## gaseous ZnEtPh, name: ethyl(phenyl)zinc
ωB97X-D3(BJ) results
shortest Zn-C distance (center to ligand): 1.939 Å
longest Zn-C distance (center to ligand): 1.950 Å
C-Zn-C angle: 180 degrees

## gaseous ZnMe(vinyl)⁺, doublet, cation of: methyl(vinyl)zinc
ωB97X-D3(BJ) results
shortest Zn-C distance (center to ligand): 1.928 Å
longest Zn-C distance (center to ligand): 2.073 Å
C-Zn-C angle: 177 degrees

## gaseous ZnCp2⁻, doublet, rearranged, anion of: bis(cyclopentadienyl)zinc
ωB97X-D3(BJ) results
shortest Zn-C distance: 2.194 Å

## gaseous ZnMe(dmae)⁺, doublet, rearranged, cation of: (2-dimethylaminoethoxo)(methyl)zinc
ωB97X-D3(BJ) results
shortest Zn-C distance: 1.915 Å
Zn-O distance: 1.819 Å
Zn-N distance: 4.645 Å

## gaseous ZnMeEt⁺, doublet, cation of: ethyl(methyl)zinc
ωB97X-D3(BJ) results
shortest Zn-C distance (center to ligand): 1.957 Å
longest Zn-C distance (center to ligand): 2.155 Å
C-Zn-C angle: 179 degrees

## gaseous ZnMe(CH2Ph)⁺, doublet, cation of: (benzyl)(methyl)zinc
ωB97X-D3(BJ) results
shortest Zn-C distance (center to ligand): 1.927 Å
longest Zn-C distance (center to ligand): 2.096 Å
C-Zn-C angle: 177 degrees

## gaseous ZnMe2(NH3)⁺, doublet, cation of: amminedimethylzinc
ωB97X-D3(BJ) results
shortest Zn-C distance (center to ligand): 1.954 Å
longest Zn-C distance (center to ligand): 2.232 Å
Zn-N distance: 2.044 Å
C-Zn-C angle: 104 degrees
smallest C-Zn-N angle: 106 degrees
largest C-Zn-N angle: 150 degrees

## gaseous ZnEt(iPr)⁻, doublet, anion of: ethyl(isopropyl)zinc
ωB97X-D3(BJ) results
remark: more diffuse functions might bind the anion more; the ion is at best metastable
shortest Zn-C distance (center to ligand): 2.025 Å
longest Zn-C distance (center to ligand): 2.037 Å
C-Zn-C angle: 132 degrees

## gaseous ZnMe(CH2SiMe3)⁻, doublet, anion of: methyl(trimethylsilylmethyl)zinc
ωB97X-D3(BJ) results
remark: more diffuse functions might bind the anion more; the ion is at best metastable
shortest Zn-C distance (center to ligand): 2.014 Å
longest Zn-C distance (center to ligand): 2.028 Å
C-Zn-C angle: 137 degrees